crystal, space group, case, functional, minimum Cl-Cu distance [Å], displacement of Cl from the ideal lattice site [Å]
Cu, Fm3̄m, "pair of substitutional Ag and Cl atoms on the Cu sublattice, 108-site supercell, 4.34 Å apart, on lattice sites 4.37 Å apart, sharing 2 host neighbours", DFT-r2SCAN, 2.56, 0.05